First-principles data

## Ag2Sn, (100)-oriented film, approximately 7 Å thick, with In on the outermost Sn sites
hybrid DFT (HSE06) results
remark: doubtful
DOS within ~0.2 eV of E_F: 0.321 states/eV per atom